First-principles data

free-standing (100) slab of antipolar orthorhombic (Pbca) HfO2 with 6 cation layers, indexed on a 10.0 × 5.2 × 5.0 Å cell, with 2 H2O taken up on each face per 26 Å² cell by r2SCAN+rVV10 (remark: the same calculation in HSE06 missed its lab check; sensitive to the arrangement of H; the k-mesh can miss a band edge) => ionisation energy (from the bulk band edge, mean of both faces) 7.38 eV